Simulation summary

[rev-vdW-DF2] ellisite (Tl₃AsS₃): density = 6.90 g/cm³, energy above competing phases = -21 meV/atom; vs measured: density 7.18 g/cm³ (ellisite, calculated from X-ray cell)
[DFT (r2SCAN)] Be₂Co₄CaB₂ (P-4): density = 5.39 g/cm³, energy above competing phases = 116 meV/atom, cohesive energy = 4.69 eV/atom, states at Fermi level = 0.28 per eV per atom
[DFT (r2SCAN)] ScNi2Si3 (I4/mmm): density = 4.86 g/cm³, energy above competing phases = 12 meV/atom, cohesive energy = 5.23 eV/atom, states at Fermi level = 0.37 per eV per atom
[r2SCAN+rVV10] InPS4 (I-4): density = 3.16 g/cm³, energy above competing phases = 1 meV/atom, cohesive energy = 3.57 eV/atom; vs measured: density 3.177 g/cm³ (tetragonal, calculated from X-ray cell)
[DFT (r2SCAN)] Lu₄Tm₂S₉ (P1): density = 6.10 g/cm³, energy above competing phases = 30 meV/atom
[r2SCAN+rVV10] Ge9As2Te9 (Cm): density = 6.09 g/cm³, energy above competing phases = 47 meV/atom, cohesive energy = 3.28 eV/atom
[r2SCAN+rVV10] CuLiS (Ibam): density = 3.76 g/cm³, energy above competing phases = 62 meV/atom, cohesive energy = 3.75 eV/atom
[DFT (r2SCAN)] BeNiMn (I4mm): density = 6.42 g/cm³, cohesive energy = 4.11 eV/atom, states at Fermi level = 0.64 per eV per atom
[DFT (r2SCAN)] Cs2Au4Be (F-43m): density = 8.96 g/cm³, energy above competing phases = -7 meV/atom, cohesive energy = 2.99 eV/atom, states at Fermi level = 0.01 per eV per atom
[DFT (r2SCAN)] lutetium metaphosphate (Cc): density = 3.69 g/cm³, energy above competing phases = 11 meV/atom, cohesive energy = 5.79 eV/atom
[DFT (r2SCAN)] beta1-ZnNi: density = 8.91 g/cm³, energy above competing phases = -51 meV/atom, cohesive energy = 3.32 eV/atom, states at Fermi level = 0.27 per eV per atom
[r2SCAN+U] CrNbVO6 (Pna21): density = 5.20 g/cm³, energy above competing phases = 4 meV/atom